Computed values

| crystal | symmetry | functional | remark | magnetic moment [μ_B/atom] |
|---|---|---|---|---|
| Os2CoGe (osmium cobalt germanide) | I4/mcm, No. 140 | r²SCAN | - | 0.00 |
| RbAu3O2 | P-3m1 | PBE | - | 0.00 |
| CaCo2O4 (calcium cobalt oxide) | P21/m, No. 11 | r²SCAN+U | - | 0.00 |
| K2LiRhF6 (potassium lithium rhodium fluoride) | Fm-3m, No. 225 | r²SCAN | - | 0.00 |
| Ba3MnO4 (barium manganese oxide) | P21, No. 4 | r²SCAN+rVV10 | - | 0.00 |
| Li2Mg3Te4 (lithium magnesium telluride) | P-43m, No. 215 | HSEsol | - | 0.00 |
| intermetallic TiNbZn6 | Fm-3m, No. 225 | r²SCAN | - | 0.19 |
| NiO (nickel oxide) | P63/mmc, No. 194 | HSE06 | - | 0.00 |
| intermetallic Ho5In3 | Cmmm, No. 65 | PBEsol | 4f moments left out | 0.00 |
| Sr2SeI2 | Pnma | r²SCAN+rVV10 | - | 0.00 |
| CsK2CoO2 (cesium potassium cobalt oxide) | I4/mmm, No. 139 | r²SCAN | - | 0.00 |
| SrSnO3 (strontium tin oxide) | R-3, No. 148 | r²SCANh | - | 0.00 |
| intermetallic SrCa5Sn3 | P3m1, No. 156 | PBE | - | 0.00 |
| intermetallic Ni3In2 | P63/mmc, No. 194 | r²SCAN | - | 0.00 |
| Cs2KFe3F12 (cesium potassium iron fluoride) | C2/m, No. 12 | r²SCAN | the magnetic order is undecided | 0.00 |
| AgCoF5 (silver cobalt fluoride) | C2/c, No. 15 | r²SCAN+rVV10 | - | 0.00 |